First-principles data

Calculations on Au2Ga2Se3Te (C2) with SOGGA (remark: without LO-TO splitting) yield a maximum zone-center phonon frequency (no LO-TO splitting) of 239 cm^-1.
Calculations on CaPd2Ag4 (I4/mmm) with SOGGA (remark: without LO-TO splitting) yield a maximum zone-center phonon frequency (no LO-TO splitting) of 234 cm^-1.